Calculated properties

Oxygen on the arsenic site complexed with the hydrogen interstitial (O(As)–H(i)) in cubic gallium(III) arsenide (q = 0, C3v) was studied in PBEsol at r2SCAN's lattice (remark: the cell may be too small), where its H-Ga bond distance at the defect in the 64-site cell with one k-point equals 1.554 Å and its mean O–Ga distance over 3 neighbors of the defect O atom in a 64-site cell with one k-point equals 1.997 Å.